Calculated properties

CsLiHgSe$_{2}$ in I$\bar{4}$m2; MS1; heat of formation -0.98 eV per atom
Y$_{2}$ZnIn in Fm$\bar{3}$m, under biaxial strain of +1.5% in the (110) plane, other dimensions fixed; r²SCAN; frequency of the lowest Γ-point optical mode (negative values denote imaginary frequencies) 100.7 cm⁻¹
In$_{4}$AlPBi$_{4}$ in I$\bar{4}$m2; PET-OMAD-S (machine-learned potential); Voigt–Reuss–Hill shear modulus 16.70 GPa; Young's modulus (Voigt–Reuss–Hill average) 44.04 GPa; c$_{11}$ 64.93 GPa; c$_{12}$ 22.38 GPa; c$_{13}$ 33.64 GPa; c$_{33}$ 54.56 GPa
CuBC$_{4}$N$_{4}$ in P$\bar{4}$3m, -3% [001] uniaxial strain; HSE (remark: without LO-TO splitting); highest phonon wavenumber at q = 0 (without LO–TO splitting) 2370 cm⁻¹